r2SCAN+D3(BJ) run on ZnC2S4 (P21/c), -0.5% uniaxial strain along [001] finished: lattice constant a = 6.288 Å, lattice constant b = 6.110 Å, lattice constant c = 7.541 Å, density = 2.809 g/cm³, mean distance to the nearest neighbour = 1.723 Å, shortest distance from S to its first shell of neighbours = 1.676 Å